Calculated properties

According to r2SCAN+rVV10, orthorhombic gadolinium aluminate (110) deposited on titanium dioxide (101) [P4₂/mnm] has a separation work of 2.22 J/m^2, a d_min (film–substrate) of 1.79 Å and an interface dipole of -0.573 eV.

According to r2SCAN+rVV10, cubic lead sulfide (100) deposited on cubic potassium chloride (100) has a separation work of 0.439 J/m^2, a d_min (film–substrate) of 3.18 Å and an interface dipole of 0.810 eV.

At the r2SCAN+rVV10 level, hexagonal cobalt(0001) deposited on hexagonal zirconium(0001) shows a separation work of 4.43 J/m^2, a d_min (film–substrate) of 2.49 Å and a work function of Co minus that of Zr of 0.741 eV.

According to r2SCAN+rVV10, trigonal CaMg₂Bi₂(0001) deposited on vacancy-ordered double perovskite cesium zirconium chloride (111) has a separation work of 0.265 J/m^2, a d_min (film–substrate) of 2.67 Å and an interface dipole of 0.757 eV.

According to r2SCAN+rVV10, P63/mmc Mg(10-10) on Pbcn W2C(010) has a separation work of 3.24 J/m^2 and a d_min (film–substrate) of 2.09 Å.

At the r2SCAN+rVV10 level, body-centered cubic sodium(111) deposited on cuprite cuprous oxide (111) (remark: this method failed a lab check: work of separation) shows a separation work of 1.19 J/m^2.

At the r2SCAN+rVV10 level, fcc nickel(100) deposited on cubic tantalum carbide (100) shows a separation work of 3.49 J/m^2, a d_min (film–substrate) of 1.93 Å and a work function of Ni minus that of TaC of 1.42 eV.

At the r2SCAN+rVV10 level, monoclinic Ni₃Sn₄(20-1) deposited on zircon-type hafnium silicate (100) (remark: this method failed a lab check: work of separation) shows a separation work of 0.608 J/m^2.